Calculated properties

trigonal ordered Ga0.5Al0.5N in No. 156 was studied in HSE06, where its HSE06 Fermi surface complexity factor for electrons equals 1, its effective mass m* of electrons along the axis of smallest mass from the HSE06 hybrid functional equals 0.26 m_0, its maximum eigenvalue of the electron effective mass tensor at the HSE06 level equals 0.26 m_0, its minimum vertical separation between the two lowest conduction bands near the CBM (HSE06) equals 2.68 eV, its assured electron complexity factor (HSE06) equals 1 and its assured electron density-of-states effective mass (HSE06) equals 0.26 m_0. Within r²SCAN+U, orthorhombic Ba7LuCu24O32 in No. 69 (remark: the magnetic order is undecided) is found to have a net spin moment of 0.00 μB/atom. eta-carbide-type Zr4Rh2O was studied in r2SCAN, where its E_form equals -1.36 eV per atom. orthorhombic In10Si2O19 in No. 36 was studied in HSEsol, where its average volume per atom equals 14.3 Å3/atom.